Compound, Symmetry, Case, Theory, Remark, Result
the gas-phase dissociative electron attachment e⁻ + SnF2Cl2 → SnFCl2⁻ + F, -, -, r²SCAN-D4//ωB97X-D3(BJ), not checked against measurements, 0 K thermochemical threshold energy 0.55 eV
Si (silicon), -, "substitutional Co, neutral, 1 unpaired electron, 1e20 defects/cm³", HSE06 (partly with r²SCAN force constants) + T-matrix and Boltzmann transport, "the same calculation in r2SCAN missed its lab check; leaves out scattering by the defect's spin or reorientation; rough, as its electronic state depends on the k-points", "lattice thermal conductivity suppression (1 − κ_L/κ_L,0) at 300 K 73 %; added lattice thermal resistivity Δ(1/κ_L) at 300 K 15 m K/kW"
InGaZnO4, P2/m, "Al on Zn's site next to interstitial O, Ga and Zn ordered in rows, charge 0, spin 1/2, about C1 symmetry", HSE06 hybrid DFT, this charge is never the stable one, spin population summed over all Al atoms -0.01 electrons; spin population summed over all Ga atoms 0.00 electrons; spin population summed over all In atoms 0.00 electrons; spin population summed over all O atoms 1.00 electrons; spin population summed over all Zn atoms 0.01 electrons
gas-phase ion-pair dissociation e⁻ + ZrCl₂Br₂ → ZrClBr₂⁺ + Cl⁻ + e⁻, -, -, ωB97M-V//ωB97X-D3(BJ), not checked against measurements, 0 K thermochemical threshold energy 9.04 eV
"α-Al₂O₃(0001), hydroxylated, 15.3 bridging OH groups/nm²", -, "reaction O-H* + O-InMe2* → (O)2InMe* + CH4 (later ligand exchange; following O-H* + InMe3 → O-InMe2* + CH4; the grafted In is bonded to one O and one OH of the surface), 1.37 nm² cell", RPBE//r²SCAN+rVV10, not checked against measurements, "ΔE to the non-interacting products (reaction energy) -0.69 eV; ΔE_r to the adsorbed product state, prior to desorption -0.59 eV; desorption energy of the gas-phase product -0.11 eV"
Mo, Im-3m, "solute Co on the (110) surface, unreconstructed, with the step along [1-11], on the vicinal (5 4 -1) surface with terraces 11.5 Å wide, one Co per 8.1 Å of step, with Co in place of a step-edge Mo atom", r²SCAN+rVV10 on rescaled PBEsol geometries, relaxed with another moment than this method's, local magnetic moment on Co 1.7 Bohr magnetons
OH⁺ + PdO + 2e⁻ fragmentation channel of gas-phase PdO(OH) under electron impact, -, -, r²SCAN-D4//ωB97X-D3(BJ), not checked against measurements, 0 K thermochemical threshold energy 16.13 eV
Ta₂O₅ in non-crystalline form, -, "reaction Ta-O + H2O → Ta-OH + H-O of one molecule with one Ta-O bond, at one 2.06 Å bond picked for a low transition state, with the attacked Ta bonded to 5 O, and the leaving O to 2 Ta at an angle of 139° to the bond", rev-vdW-DF2 on r²SCAN+rVV10 geometries, not checked against measurements; a learned potential made the glass; other bonds change too; the search is unsure in glasses with a metal, E(pre-reaction complex) − E(empty glass) − E(free molecule) -0.64 eV
the gas-phase reaction SnBr4 + HF → SnFBr3 + HBr, -, -, transition-state theory on ωB97M(2)//PBE0-D3(BJ), not checked against measurements; the barrier from the reactants' complex may be much higher, log10 of the pseudo-first-order rate constant in s⁻¹ at 100 Pa of co-reactant and 200 °C -5.4; log10 of the pseudo-first-order rate constant in s⁻¹ at 100 Pa of co-reactant and 300 °C -3.8; log10 of the pseudo-first-order rate constant in s⁻¹ at 100 Pa of co-reactant and 400 °C -2.7
Te-doped tetragonal HfO₂ (P42/nmc) with 6.25% of the cation sites substituted, -, "stress-free, one quasi-random Hf30Te2O64 cell", r²SCAN+rVV10, "this method missed its lab check; the tetragonal cell is distorted, and is tetragonal only on average", "mean strain-clamped static permittivity, electronic plus ionic 35.4; lowest eigenvalue of the clamped static dielectric tensor 21.5; middle principal static relative permittivity at fixed strain 36.5; ε_max^S (static, largest principal value) 48.2"
bare GaN(10-10), -, "recoil ejection of N from the surface, kick 50° from the outward normal at a random open azimuth to the N atom, which has 3 N-Ga bonds to the surface and is outermost, 0.99 nm² cell at 0 K, one trajectory after a recoil of 8.592 eV", r²SCAN molecular dynamics, -, upward displacement of the N atom at 7.93 fs 0.54 Å; upward displacement of the N atom at 15.35 fs 1.02 Å; upward displacement of the N atom at 25.76 fs 1.56 Å; upward displacement of the N atom at 36.53 fs 2.01 Å; upward displacement of the N atom at 52 fs 2.55 Å; upward displacement of the N atom at 69.11 fs 3.01 Å
amorphous In-Ga oxide (In:Ga = 1:2), -, "Ga atom (neighbours O at 1.87, 1.90, 1.93, 1.98 and 2.02 Å; nearest metal Ga at 2.86 Å; 4.14 Å from the defect) at an O vacancy (charge +1; the missing O was bonded to 2 Ga; nearest metals Ga at 1.7 Å, Ga at 1.9 Å, Ga at 2.6 Å, In at 3.3 Å and In at 3.6 Å)", HSE06 on r²SCAN geometries, a learned potential made the glass; this form is never the stable one in HSE06, s-like net spin within the atom's PAW radius 0.002 electrons; p-electron spin moment of the atom within its PAW sphere 0.002 electrons; d-orbital spin population in the atom's PAW sphere 0.001 electrons
substitutional La on the Zr site with a paired O vacancy at the 180° domain boundary on the (010) plane in polar Pca2₁ ZrO₂, -, "with the tetragonal pattern reversed and the polar layers in register, which is locally Pbca, charge +1, defect at (0, 0, 0) and (-0.25, -0.25, -0.25) of the non-polar parent's cell, 3-fold O site, one defect per 54 Å² of wall", PBEsol on r²SCAN+rVV10 geometries, "not checked against measurements; the defect changes its form as the wall passes; uncorrected for its images' field, which can attract the wall", absolute difference in defect energy between the two domains 1.166 eV
low-cristobalite SiO₂(101) carrying 4.9 single (Q³) SiOH groups per 100 Å², -, "reaction O-H* + NbCl5 → O-NbCl4* + HCl (first ligand exchange), 1.63 nm² cell", transition-state theory on HSE06-D3(BJ)//r²SCAN+rVV10 with a CCSD(T) cluster correction, r2SCAN+rVV10 missed its lab check on barriers, "log_10 r for barrier crossing from the gas phase (r in s⁻¹ per unoccupied site, p = 1 Torr, T = 300 °C) 4.4; log_10 r for barrier crossing from the gas phase (r in s⁻¹ per unoccupied site, p = 1 Torr, T = 400 °C) 3.7; log10 of the first-order rate constant in s⁻¹ for barrier crossing from the adsorbed state at 100 °C 5.0; log10 of the first-order rate constant in s⁻¹ for barrier crossing from the adsorbed state at 200 °C 6.6; log10 of the first-order rate constant in s⁻¹ for barrier crossing from the adsorbed state at 300 °C 7.6; log10 of the first-order rate constant in s⁻¹ for barrier crossing from the adsorbed state at 400 °C 8.3"
Ti(NH₂)Br₄(a) → Ti(NH)Br₄(a) + H(a) on TiN(100)-N/Ti, -, -, RPBE//rev-vdW-DF2, -, "E_TS − E_IS, with the adsorbed reactant as initial state 1.35 eV"
the gas-phase ligand exchange TaF5 + SiH2Cl2 → TaHF4 + SiHCl2F, -, -, r²SCAN-D4//ωB97X-D3(BJ), not checked against measurements, Δ_rH(298 K) 33.7 kJ mol⁻¹